SnPt6Mg (space group P4/mmm) was studied in MACE-MPA-0 (machine-learned potential), where its ΔEf equals -0.50 eV/atom. boron(III) chloride (space group P63/m) (under 3 GPa pressure) was studied in PBEsol+D3(BJ), where its calculated VBM–CBM gap equals 3.92 eV. InB3P4 (space group P-4m2) was studied in MACE-MPA-0 (machine-learned potential) (remark: without LO-TO splitting), where its maximum zone-center phonon frequency (no LO-TO splitting) equals 525 cm^-1. Within PET-MAD-S 1.6 (machine-learned potential), MgTl2F4 (space group I4/mmm) is found to have a ΔEf of -2.77 eV/atom. Within PBEsol, half-Heusler CoTiAs (under 8 GPa pressure) is found to have an atomic volume of 13.6 A^3/atom. Within r2SCAN+D4, Sr2SCl2 (space group R-3m) is found to have a CBM effective mass of 0.72 m₀. GaHgBr4 (space group P-1) (lattice fixed to that of HgGaCl4) was studied in HSE06+D3(BJ), where its lowest q = 0 optical phonon frequency ν_opt (minus sign if imaginary) equals 23.53 cm^-1. Within r2SCAN, TiSc2N3 (space group I4/mmm) (remark: without LO-TO splitting) is found to have a maximum zone-center phonon frequency (no LO-TO splitting) of 626 cm^-1. ThAg2Br6 (space group P-31m) was studied in MACE-MPA-0+D3(BJ) (machine-learned potential), where its B0 equals 18 GPa. Within RPA@r2SCAN, SnCSi6 (space group Pmm2) is found to have a ΔEf of 0.25 eV/atom. Within LMBJ, TiGe3C4 (space group P3m1) is found to have a hole effective mass mh* harmonically averaged over directions of 0.556 m₀. Within HSE06, NaAg3ZrSe4 (space group P-43m) is found to have a lowest q = 0 optical phonon frequency ν_opt (minus sign if imaginary) of 37.58 cm^-1.